DFT results

With DFT-LDA, we obtain for W2Mo3S9Se (Cm) a hole conductivity effective mass (directional harmonic mean) of 0.744 m_e.
Calculations on Nb6AlMg2C3 (#8) with DFT (PBEsol) (remark: doubtful: it relaxed to a cell whose proportions differ from the given one's by over 8%) yield a B_0 of 147 GPa.
Calculations on a thin (100)-oriented layer of BiAu2Pd2 (about 14 Å thick (on the ordered crystal's own axes), with Pt for the outermost Au) with HSE06 hybrid DFT (remark: doubtful: the cells may differ in a second way, such as a distortion that only some of them made, so their differences needn't come from the stated change) yield a WF of 4.51 eV.
With DFT (PBEsol), we obtain for the point defect Si_Ga in Ga3Ru2La (#191) (1 in 18) a substitution energy E_sub of -0.37 eV.
With r2SCAN meta-GGA, we obtain for the neutral point defect Pb_i in PbZr3O8 (#121) (24-atom cell, from the pure elements) a defect formation energy of 5.84 eV.
With DFT (PBEsol), we obtain for CaBi2O4 (C2/m) an atomic volume of 17.1 Å³ per atom.
Calculations on Zn2Hg2CdTe5(100) (#5) (5.0 Å film) with AM05 yield a computed energy gap of 1.97 eV.
With DFT-LDA, we obtain for the point defect W_Mo (next to 4 Mo and 12 Ru) in Ru7Mo3Ti3 (#160) (1 in 12) (remark: doubtful: it includes the strain energy of another functional's geometry) a substitution energy E_sub of 0.15 eV.